Simulation summary

At the r²SCAN level, an O atom (bonded to 2 In, 1 Ga and 1 Zn; 3.48 Å from the defect) at interstitial H (charge +1; as a hydroxyl; nearest metals Zn at 2.3 Å, Zn at 2.4 Å, Zn at 2.5 Å, In at 2.5 Å and In at 2.7 Å) in amorphous InGaZnO4 (a-InGaZnO4) (remark: such values missed their lab check; a learned potential made the glass) shows a ¹⁷O quadrupolar coupling constant C_Q of 1.51 MHz and a η (EFG) of 0.84.